Computed values

## ordered TaSi1.5Ge1.5C (R3m, rhombohedral)
MS2 results
remark: doubtful: it includes the strain energy of another functional's geometry
energy of formation: 0.5 eV per atom